First-principles data

We ran r²SCAN+rVV10 on the band of the O-H stretch of weakly hydrogen-bonded OH bonded to Si (one mode per cell) at the reacting site after the step O-H* + SiMe3(NEt2) → O-SiMe2(NEt2)* + CH4 on α-cristobalite SiO2(101) slab bearing 4.9 single silanols (≡Si-OH) per square nanometer of surface (simulation cell of 1.6 nm²) (remark: the product may have lower forms) and found that its mean bond length ⟨r⟩ of the stretching bonds is 0.967 Å, its longitudinal interatomic force constant (Cartesian IFC) of the bond is 47.5 eV/Å² and its HB length (H...O) is 2.31 Å.